When solid Cr(C10H9)2 (C10H9 has SMILES Cc1cc2cccc[c-]2c1) (molecular crystal, sp. gr. P21/c, Z(primitive) = 2) is calculated with PBE0-D4//rev-vdW-DF2 (remark: the same calculation in rev-vdW-DF2 missed its lab check on differences between like compounds), the sublimation energy at 0 K without ZPE is 114.5 kJ/mol, the ΔH_sub(298 K) is 109.6 kJ/mol and the DFT-D4 dispersion term in the electronic sublimation energy is 120.1 kJ/mol.

We ran r2SCAN+rVV10//rev-vdW-DF2 on solid Fe(C12H13)(C5H5) (C12H13 has SMILES C1=CC(CCc2ccc[cH-]2)=CC1) (crystalline molecular solid, P21/c, 4 formula units per primitive unit cell, crystallographic disorder removed in the model) (remark: the same calculation in rev-vdW-DF2 missed its lab check on differences between like compounds) and found that its sublimation energy at 0 K without ZPE is 129.8 kJ/mol and its heat of sublimation at 298 K (approximated as static energy − 2RT) is 124.8 kJ/mol.

When solid Fe(C8H10O4)(CO)3 (C8H10O4 has SMILES C=C(C(=C)C(=O)OC)C(=O)OC) (molecular crystal, sp. gr. P21/c, Z(primitive) = 4) is calculated with r2SCAN-D4//rev-vdW-DF2 (remark: the same calculation in rev-vdW-DF2 missed its lab check on differences between like compounds), the sublimation energy at 0 K without ZPE is 107.2 kJ/mol, the ΔH_sub(298 K) is 101.1 kJ/mol and the DFT-D4 dispersion term in the electronic sublimation energy is 56.9 kJ/mol.

We ran r2SCAN+rVV10//rev-vdW-DF2 on solid Cr(C5H7O3)3 (C5H7O3 has SMILES COC(=O)C=C(C)[O-]) (molecular solid, space group: P-1, formula units per primitive cell: 2, packing: hypothetical, from the Al analog) (remark: the same calculation in rev-vdW-DF2 missed its lab check on differences between like compounds) and found that its sublimation energy at 0 K without ZPE is 150.8 kJ/mol and its ΔH_sub(298 K) is 145.8 kJ/mol.

We ran PBE0-D4//rev-vdW-DF2 on solid Os3(CO)9Se2 (molecular crystal, space group P-1, 2 formula units per primitive cell) (remark: the same calculation in rev-vdW-DF2 missed its lab check on differences between like compounds) and found that its sublimation energy at 0 K without ZPE is 135.9 kJ/mol, its ΔH_sub(298 K) is 131.6 kJ/mol and its DFT-D4 dispersion term in the electronic sublimation energy is 158.1 kJ/mol.

When the sublimation Yb2(dme)2(C3HF6O)6(s) → Yb2(dme)2(C3HF6O)6(g) (C3HF6O has SMILES [O-]C(C(F)(F)F)C(F)(F)F) (crystalline molecular solid, P21/c, 2 formula units per primitive unit cell, crystallographic disorder removed in the model) is calculated with r2SCAN+rVV10//rev-vdW-DF2 (remark: the same calculation in rev-vdW-DF2 missed its lab check on differences between like compounds), the sublimation energy at 0 K without ZPE is 217.4 kJ/mol and the heat of sublimation at 298 K (approximated as static energy − 2RT) is 212.5 kJ/mol.

When solid-state MnSn(CO)5Cl3 (molecular crystal, sp. gr. P21/c, Z(primitive) = 8) is calculated with r2SCAN-D4//rev-vdW-DF2 (remark: the same calculation in rev-vdW-DF2 missed its lab check on differences between like compounds), the sublimation energy at 0 K without ZPE is 100.3 kJ/mol, the ΔH_sub(298 K) is 94.4 kJ/mol and the DFT-D4 dispersion term in the electronic sublimation energy is 54.0 kJ/mol.

When solid Ta(C8H16N2)(C5Me5)(NHtBu) (C8H16N2 has SMILES C=C([N-]C(C)C)[N-]C(C)C) (molecular crystal, space group P21/c, 4 formula units per primitive cell) is calculated with rev-vdW-DF2 (remark: this method missed its lab check on differences between like compounds; this functional's sublimation energies depend on the pseudopotentials), the sublimation energy at 0 K without ZPE is 132.8 kJ/mol, the heat of sublimation at 298 K (approximated as static energy − 2RT) is 127.8 kJ/mol, the E(unrelaxed isolated molecule) − E(crystal per molecule) is 138.6 kJ/mol and the energy change upon gas-phase geometry optimization of a molecule extracted from the crystal is -5.8 kJ/mol.

We ran r2SCAN-D4//rev-vdW-DF2 on solid Ti(C13H19)2 (C13H19 has SMILES C=C(C)[CH-]C1=CCC2CC1C2(C)C) (crystallizing as discrete molecules in P212121, with Z = 8 for the primitive cell) (remark: the same calculation in rev-vdW-DF2 missed its lab check on differences between like compounds) and found that its sublimation energy at 0 K without ZPE is 116.8 kJ/mol, its heat of sublimation at 298 K (approximated as static energy − 2RT) is 111.8 kJ/mol and its DFT-D4 dispersion term in the electronic sublimation energy is 88.9 kJ/mol.

We ran PBE0-D4//rev-vdW-DF2 on solid Y(C17H29)2(BH4) (C17H29 has SMILES CC(C)(C)c1cc(C(C)(C)C)[c-](C(C)(C)C)c1) (molecular solid, space group: C2/c, formula units per primitive cell: 2, packing: hypothetical, from the Tm analog) (remark: the same calculation in rev-vdW-DF2 missed its lab check on differences between like compounds) and found that its sublimation energy at 0 K without ZPE is 129.4 kJ/mol, its heat of sublimation at 298 K (approximated as static energy − 2RT) is 124.4 kJ/mol and its DFT-D4 dispersion term in the electronic sublimation energy is 158.8 kJ/mol.

We ran rev-vdW-DF2 on the sublimation 1/2 Hf2(acac)2(OiPr)6(s) → HfC14H28O5(g) (molecular crystal, space group P-1, 1 formula unit per primitive cell, hypothetical packing copied from the Zr analogue) (remark: this method missed its lab check on differences between like compounds; this functional's sublimation energies depend on the pseudopotentials) and found that its sublimation energy at 0 K without ZPE is 181.8 kJ/mol and its ΔH_sub(298 K) is 177.9 kJ/mol.

We ran PBE0-D4//rev-vdW-DF2 on solid Fe(C9H15O2)3 (C9H15O2 has SMILES CCCCC(C(C)=O)=C(C)[O-]) (molecular solid, space group: P-1, formula units per primitive cell: 2, packing: hypothetical, from the Co analog) (remark: the same calculation in rev-vdW-DF2 missed its lab check on differences between like compounds) and found that its sublimation energy at 0 K without ZPE is 166.2 kJ/mol, its heat of sublimation at 298 K (approximated as static energy − 2RT) is 161.3 kJ/mol and its DFT-D4 dispersion term in the electronic sublimation energy is 174.8 kJ/mol.

When solid Ti(C10H18N2P)3 (C10H18N2P has SMILES CC(C)(C)c1n[n-]c(C(C)(C)C)p1) (crystalline molecular solid, P-1, 2 formula units per primitive unit cell, crystallographic disorder removed in the model) is calculated with PBE0-D4//rev-vdW-DF2 (remark: the same calculation in rev-vdW-DF2 missed its lab check on differences between like compounds), the sublimation energy at 0 K without ZPE is 149.6 kJ/mol, the heat of sublimation at 298 K (approximated as static energy − 2RT) is 144.7 kJ/mol and the DFT-D4 dispersion term in the electronic sublimation energy is 176.2 kJ/mol.

When solid Yb(C11H21Si2)3 (C11H21Si2 has SMILES C[Si](C)(C)c1cc[c-]([Si](C)(C)C)c1) (molecular crystal, sp. gr. P21/c, Z(primitive) = 4) is calculated with r2SCAN+rVV10//rev-vdW-DF2 (remark: the same calculation in rev-vdW-DF2 missed its lab check on differences between like compounds), the sublimation energy at 0 K without ZPE is 180.3 kJ/mol and the heat of sublimation at 298 K (approximated as static energy − 2RT) is 175.3 kJ/mol.

We ran r2SCAN-D4//rev-vdW-DF2 on solid Zr(C5H9N2)4 (C5H9N2 has SMILES CC(=N)C=C(C)[NH-]) (molecular crystal, sp. gr. P21/c, Z(primitive) = 8) (remark: the same calculation in rev-vdW-DF2 missed its lab check on differences between like compounds) and found that its sublimation energy at 0 K without ZPE is 155.1 kJ/mol, its heat of sublimation at 298 K (approximated as static energy − 2RT) is 150.1 kJ/mol and its DFT-D4 dispersion term in the electronic sublimation energy is 101.9 kJ/mol.

When solid Mn(C5H5)(C3H2F2)(CO)2 (C3H2F2 has SMILES C=C=C(F)F) (molecular crystal, sp. gr. P-1, Z(primitive) = 2) is calculated with PBE0-D4//rev-vdW-DF2 (remark: the same calculation in rev-vdW-DF2 missed its lab check on differences between like compounds), the sublimation energy at 0 K without ZPE is 80.0 kJ/mol, the ΔH_sub(298 K) is 74.9 kJ/mol and the DFT-D4 dispersion term in the electronic sublimation energy is 80.6 kJ/mol.

When solid W(C9H14N2)(CO)5 (C9H14N2 has SMILES C=CCN1[C-]=[N+](CC=C)CC1) (molecular crystal, sp. gr. P21/c, Z(primitive) = 4) is calculated with PBE0-D4//rev-vdW-DF2 (remark: the same calculation in rev-vdW-DF2 missed its lab check on differences between like compounds), the sublimation energy at 0 K without ZPE is 121.7 kJ/mol, the ΔH_sub(298 K) is 116.5 kJ/mol and the DFT-D4 dispersion term in the electronic sublimation energy is 125.4 kJ/mol.

When solid Zr(C11H19O2)4 (C11H19O2 has SMILES CC(C)C(=O)C=C([O-])CC(C)(C)C) (molecular solid, space group: C2/c, formula units per primitive cell: 2, packing: hypothetical, from the Hf analog) is calculated with PBE0-D4//rev-vdW-DF2 (remark: the same calculation in rev-vdW-DF2 missed its lab check on differences between like compounds), the sublimation energy at 0 K without ZPE is 161.2 kJ/mol, the ΔH_sub(298 K) is 159.1 kJ/mol and the DFT-D4 dispersion term in the electronic sublimation energy is 201.3 kJ/mol.

When solid Ga(C13H25N2)(C4H9)2 (C13H25N2 has SMILES CC(=CC(C)=NC(C)(C)C)[N-]C(C)(C)C, C4H9 has SMILES [CH2-]C(C)C) (molecular solid, space group: P21/c, formula units per primitive cell: 4, packing: hypothetical, from the Al analog) is calculated with r2SCAN-D4//rev-vdW-DF2 (remark: the same calculation in rev-vdW-DF2 missed its lab check on differences between like compounds), the sublimation energy at 0 K without ZPE is 119.6 kJ/mol, the heat of sublimation at 298 K (approximated as static energy − 2RT) is 114.6 kJ/mol and the DFT-D4 dispersion term in the electronic sublimation energy is 85.5 kJ/mol.

When the sublimation Al2(C6H14NO)2(tBu)4(s) → Al2(C6H14NO)2(tBu)4(g) (C6H14NO has SMILES CC(C)(C)NCC[O-]) (molecular solid, space group: P21/c, formula units per primitive cell: 2, packing: hypothetical, from the Ga analog) is calculated with r2SCAN-D4//rev-vdW-DF2 (remark: the same calculation in rev-vdW-DF2 missed its lab check on differences between like compounds), the sublimation energy at 0 K without ZPE is 143.1 kJ/mol, the heat of sublimation at 298 K (approximated as static energy − 2RT) is 138.1 kJ/mol and the DFT-D4 dispersion term in the electronic sublimation energy is 102.7 kJ/mol.

We ran r2SCAN+rVV10//rev-vdW-DF2 on the sublimation In2(C4H7O3)2(Me)4(s) → In2(C4H7O3)2(Me)4(g) (C4H7O3 has SMILES COC(=O)C(C)[O-]) (molecular crystal, space group P21) (remark: the same calculation in rev-vdW-DF2 missed its lab check on differences between like compounds) and found that its sublimation energy at 0 K without ZPE is 147.6 kJ/mol and its ΔH_sub(298 K) is 140.6 kJ/mol.

We ran r2SCAN-D4//rev-vdW-DF2 on solid C10H16N2S4Te (SMILES S=C(S[Te]SC(=S)N1CCCC1)N1CCCC1) (molecular crystal, space group P21/c, 4 formula units per primitive cell) (remark: the same calculation in rev-vdW-DF2 missed its lab check on differences between like compounds) and found that its sublimation energy at 0 K without ZPE is 160.4 kJ/mol, its heat of sublimation at 298 K (approximated as static energy − 2RT) is 155.4 kJ/mol and its DFT-D4 dispersion term in the electronic sublimation energy is 89.8 kJ/mol.

When the sublimation 1/2 Ga2(C11H23NO3)2(Me)2(s) → GaC12H26NO3(g) (C11H23NO3 has SMILES COCCN(CC(C)(C)[O-])CC(C)(C)[O-]) (1-formula-unit primitive cell of a hypothetical P-1 molecular crystal, packed as in the analogous Al compound) is calculated with r2SCAN+rVV10//rev-vdW-DF2 (remark: the same calculation in rev-vdW-DF2 missed its lab check on differences between like compounds), the sublimation energy at 0 K without ZPE is 177.3 kJ/mol and the ΔH_sub(298 K) is 171.6 kJ/mol.

When solid Cr(C13H16)(CO)3 (C13H16 has SMILES C1=CC(Cc2ccccc2)CCC1) (molecular crystal, sp. gr. P21/c, Z(primitive) = 4) is calculated with PBE0-D4//rev-vdW-DF2 (remark: the same calculation in rev-vdW-DF2 missed its lab check on differences between like compounds), the sublimation energy at 0 K without ZPE is 124.1 kJ/mol, the heat of sublimation at 298 K (approximated as static energy − 2RT) is 119.1 kJ/mol and the DFT-D4 dispersion term in the electronic sublimation energy is 122.1 kJ/mol.

When the sublimation Ag4(C6H14PSSe)4(s) → Ag4(C6H14PSSe)4(g) (C6H14PSSe has SMILES CC(C)P(=S)([Se-])C(C)C) (crystalline molecular solid, P21/c, 4 formula units per primitive unit cell, crystallographic disorder removed in the model) is calculated with rev-vdW-DF2 (remark: this method missed its lab check on differences between like compounds; this functional's sublimation energies depend on the pseudopotentials), the sublimation energy at 0 K without ZPE is 254.4 kJ/mol, the heat of sublimation at 298 K (approximated as static energy − 2RT) is 249.4 kJ/mol, the E(unrelaxed isolated molecule) − E(crystal per molecule) is 269.5 kJ/mol and the energy change upon gas-phase geometry optimization of a molecule extracted from the crystal is -15.1 kJ/mol.

We ran r2SCAN-D4//rev-vdW-DF2 on solid Mo(1,1,1,5,5,5-hexafluoroacetylacetonate)3 (molecular crystal, sp. gr. P-3, Z(primitive) = 6) (remark: the same calculation in rev-vdW-DF2 missed its lab check on differences between like compounds) and found that its sublimation energy at 0 K without ZPE is 127.2 kJ/mol, its heat of sublimation at 298 K (approximated as static energy − 2RT) is 122.2 kJ/mol and its DFT-D4 dispersion term in the electronic sublimation energy is 79.4 kJ/mol.

We ran r2SCAN-D4//rev-vdW-DF2 on solid Fe(C7H7O2)(C5H5) (C7H7O2 has SMILES COC([O-])=C1C=CC=C1) (molecular crystal, sp. gr. P21/c, Z(primitive) = 8) (remark: the same calculation in rev-vdW-DF2 missed its lab check on differences between like compounds) and found that its sublimation energy at 0 K without ZPE is 95.6 kJ/mol, its heat of sublimation at 298 K (approximated as static energy − 2RT) is 90.6 kJ/mol and its DFT-D4 dispersion term in the electronic sublimation energy is 54.5 kJ/mol.

When the sublimation 1/2 Al2(tBu)4(CH5N2)2(s) → AlC9H23N2(g) (CH5N2 has SMILES CN[NH-]) (molecular solid, space group: P21/c, formula units per primitive cell: 4, packing: hypothetical, from the Ga analog) is calculated with rev-vdW-DF2 (remark: this method missed its lab check on differences between like compounds; this functional's sublimation energies depend on the pseudopotentials), the sublimation energy at 0 K without ZPE is 168.2 kJ/mol and the heat of sublimation at 298 K (approximated as static energy − 2RT) is 163.3 kJ/mol.

We ran rev-vdW-DF2 on solid Zr(iPr-amd)2Cl2 (molecular crystal, space group P21/c, 8 formula units per primitive cell) (remark: this method missed its lab check on differences between like compounds; this functional's sublimation energies depend on the pseudopotentials) and found that its sublimation energy at 0 K without ZPE is 139.7 kJ/mol, its heat of sublimation at 298 K (approximated as static energy − 2RT) is 134.7 kJ/mol, its E(unrelaxed isolated molecule) − E(crystal per molecule) is 154.1 kJ/mol and its energy change upon gas-phase geometry optimization of a molecule extracted from the crystal is -14.4 kJ/mol.

When solid C9H20BN (SMILES [BH3-][N+]12CCCCC1CCCC2) (molecular crystal, space group Pnma, Z = 4) is calculated with PBE0-D4//rev-vdW-DF2 (remark: the same calculation in rev-vdW-DF2 missed its lab check on differences between like compounds), the sublimation energy at 0 K without ZPE is 84.4 kJ/mol, the ΔH_sub(298 K) is 79.3 kJ/mol and the DFT-D4 dispersion term in the electronic sublimation energy is 75.8 kJ/mol.

We ran PBE0-D4//rev-vdW-DF2 on the sublimation 1/2 Ti2(dmap)2(OiPr)6(s) → TiC14H33NO4(g) (ordered model of a disordered molecular solid, space group P-1, 2 formula units in the primitive cell, assumed isostructural with the zirconium analog) (remark: the same calculation in rev-vdW-DF2 missed its lab check on differences between like compounds; the molecule's bonding changes as it leaves the crystal) and found that its sublimation energy at 0 K without ZPE is 64.0 kJ/mol and its heat of sublimation at 298 K (approximated as static energy − 2RT) is 59.1 kJ/mol.

When the sublimation 2 Zn(C4H7)2(s) → Zn2C16H28(g) (C4H7 has SMILES [CH-]=C(C)C) (chain structure, space group P21, 16 formula units per primitive cell) is calculated with PBE0-D4//rev-vdW-DF2 (remark: the same calculation in rev-vdW-DF2 missed its lab check on differences between like compounds), the sublimation energy at 0 K without ZPE is 140.9 kJ/mol and the heat of sublimation at 298 K (approximated as static energy − 2RT) is 135.9 kJ/mol.